Experimentally, Fe2C (phase not stated) has a density of 7.185 g/cm³ (X-ray). Within optB88-vdW, Fe2C in Pnnm is found to have a density of 7.28 g/cm³, an energy above competing phases of 24 meV/atom and a states at Fermi level of 0.82 per eV per atom.
Within DFT (r2SCAN), CuHg2InS4 in I-4 is found to have a density of 6.25 g/cm³, an energy above competing phases of 10 meV/atom, a cohesive energy of 2.80 eV/atom and a states at Fermi level of 0.00 per eV per atom.
orthorhombic RbMgNiF₆ in Imma was studied in r2SCAN+U, where its density equals 3.68 g/cm³ and its energy above competing phases equals 34 meV/atom.
cubic AuGeTe in P2₁3 was studied in DFT (r2SCAN), where its density equals 9.35 g/cm³, its energy above competing phases equals 36 meV/atom, its cohesive energy equals 3.23 eV/atom and its states at Fermi level equals 0.43 per eV per atom.
cubic ordered Mg₀.₂₅Hg₀.₇₅Se in P4̄3m was studied in r2SCAN+rVV10, where its density equals 6.93 g/cm³, its energy above competing phases equals 37 meV/atom and its cohesive energy equals 2.38 eV/atom.
Within DFT (r2SCAN), ScInS3 in Fddd is found to have a density of 3.79 g/cm³, an energy above competing phases of 63 meV/atom and a cohesive energy of 4.48 eV/atom.
tetragonal In₄PS₃ in I4/mmm was studied in r2SCAN+rVV10, where its density equals 5.69 g/cm³, its energy above competing phases equals 105 meV/atom, its cohesive energy equals 3.43 eV/atom and its states at Fermi level equals 0.34 per eV per atom.
Within r2SCAN+rVV10, orthorhombic Y₂GaS in Cmcm is found to have a density of 5.21 g/cm³, an energy above competing phases of 3 meV/atom, a cohesive energy of 5.26 eV/atom and a states at Fermi level of 0.38 per eV per atom.
trigonal KNiIO₆ in P312 was studied in r2SCAN+U, where its density equals 4.12 g/cm³ and its energy above competing phases equals 13 meV/atom.
Within r2SCAN+rVV10, Bi3TiNbO9 in P21 is found to have a density of 8.29 g/cm³, an energy above competing phases of -8 meV/atom and a cohesive energy of 5.46 eV/atom.
Within DFT (r2SCAN), Sm2AlS in Cmcm is found to have a density of 6.07 g/cm³, an energy above competing phases of 8 meV/atom and a states at Fermi level of 0.53 per eV per atom.
Experiment gives Ti5P3 (P63/mcm) a density of 4.82 g/cm³ (X-ray). Within DFT (r2SCAN), orthorhombic Ti₅P₃ in Pnma is found to have a density of 4.70 g/cm³, an energy above competing phases of 22 meV/atom, a cohesive energy of 5.42 eV/atom and a states at Fermi level of 0.56 per eV per atom.
Within DFT (r2SCAN), AuAlO2 in R-3m is found to have a density of 9.55 g/cm³, an energy above competing phases of 15 meV/atom and a cohesive energy of 5.26 eV/atom.
In experiments on LiInTe2 (I-42d), the density is 4.87 g/cm³ (tetragonal). Within DFT (r2SCAN), chalcopyrite LiInTe₂ is found to have a density of 4.63 g/cm³, an energy above competing phases of -41 meV/atom and a cohesive energy of 2.91 eV/atom.
Experimentally, SnP3 (R-3m) has a density of 4.1 g/cm³ (273 K). Within r2SCAN+rVV10, rhombohedral SnP₃ in R3̄m is found to have a density of 4.21 g/cm³, an energy above competing phases of 5 meV/atom, a cohesive energy of 3.57 eV/atom and a states at Fermi level of 0.22 per eV per atom.
orthorhombic Dy₂ZrS₅ in Pnma was studied in DFT (r2SCAN), where its density equals 5.90 g/cm³ and its energy above competing phases equals -10 meV/atom.